DFT results

non-crystalline InGaZnO4, O atom (neighbours Ga at 1.78 Å (which has 4 O), In at 2.07 Å (6 O), In at 2.36 Å (6 O); 2.98 Å from the defect) at an O vacancy holding two H (charge 0; as two H on metals; the missing O was bonded to 2 In and 1 Zn; nearest metals In at 2.0 Å, In at 2.4 Å, Zn at 3.2 Å, Ga at 3.3 Å and Ga at 3.6 Å) by HSE06 ΔSCF on r2SCAN geometries (remark: not checked against measurements; a learned potential made the glass) → ΔE_B(O 1s) with respect to the pristine-film O average -0.44 eV